{"formula": "interstitial Ni in amorphous LaAlO3", "case": "charge +2, mean over cells' lowest sites", "xc": "DFT (r2SCAN)", "remark": "this method missed its lab check; a learned potential made the glass", "nearest-neighbour distance from Ni [Å]": 1.89}
{"formula": "interstitial Ni in amorphous Ta3N5", "case": "charge +1, mean over cells' lowest sites", "xc": "DFT (r2SCAN)", "remark": "this method missed its lab check; a learned potential made the glass", "nearest-neighbour distance from Ni [Å]": 1.98}